First-principles data

Within r2SCAN, K<sub>2</sub>UTiO<sub>6</sub> (space group Fm-3m) is found to have a distance to the convex hull of 20 meV atom⁻¹, a cohesion energy of 5.88 eV atom⁻¹, a ρ of 5.69 g/cm3 and a SOC-corrected formation energy of -3.022 eV atom⁻¹.

Within r2SCAN, Ca<sub>3</sub>Ag<sub>4</sub>Ge<sub>4</sub> (space group Immm) is found to have a Fermi-level density of states of 0.44 per eV per atom.

YMnNi<sub>4</sub> (space group Cmmm) was studied in r2SCAN, where its Bader partial charge averaged over Y sites equals 1.71 e, its Bader partial charge averaged over Mn sites equals 0.35 e and its Bader partial charge averaged over Ni sites equals -0.52 e.

Within r2SCAN + spin-orbit coupling, InCr2Se4 (space group Fd-3m) is found to have a spin magnetization of 0.49 T.

Mg<sub>3</sub>Pd<sub>4</sub>Cu (space group R-3m) was studied in r2SCAN, where its average Bader volume of Mg equals 5.3 Å3, its average Bader volume of Pd equals 22.6 Å3 and its average Bader volume of Cu equals 12.8 Å3.

Ti<sub>12</sub>MoSn<sub>3</sub> (space group Pmmm) was studied in r2SCAN, where its formation energy from the elements equals -0.2 eV atom⁻¹.

C<sub>10</sub>H<sub>11</sub>BrN<sub>4</sub> (space group P-1) was studied in r2SCAN + spin-orbit coupling, where its VB spin splitting equals 0.00 meV, its spin-splitting coefficient α<sub>VB</sub> equals 0.00 eV Å, its conduction-band spin splitting Δ<sub>c</sub> equals 0.00 meV and its SOC-induced spin-splitting parameter α (conduction band) equals 0.00 eV Å.

Within HSE06, Sr<sub>3</sub>GeBr<sub>2</sub> (space group Immm) is found to have a calculated band gap of 0.5 eV.

Within r2SCAN, Sc<sub>3</sub>ZrNi<sub>2</sub> (space group Pmc2<sub>1</sub>) is found to have an elastic stiffness constant C<sub>44</sub> of 12.5 GPa, an elastic stiffness constant C<sub>55</sub> of 44.1 GPa and an elastic stiffness constant C<sub>66</sub> of 44.9 GPa.

BaSe<sub>2</sub> (space group Cm) was studied in r2SCAN+rVV10, where its average Bader volume of Ba equals 29.2 Å3 and its average Bader volume of Se equals 38.0 Å3.

K<sub>3</sub>TeF<sub>7</sub> (space group Cm) was studied in r2SCAN, where its 2p-projected electron count per F site in the occupied bands equals 5.7 and its centre of gravity of the occupied F 2p states with respect to the top of the valence band equals -3.11 eV.

Within HSE06, K<sub>2</sub>Cu<sub>3</sub>Zn(PO<sub>4</sub>)<sub>3</sub>F (space group P2<sub>1</sub>/m) is found to have a calculated smallest direct band-gap energy E<sub>g</sub>,dir of 4.06 eV.